First-principles data

- Nb₂SeS (space group Fmm2, No. 42): LDA (remark: doubtful: it includes the strain energy of another functional's geometry) E − E(Pmm2 order, 25% unlike pairs) 12.73 meV atom⁻¹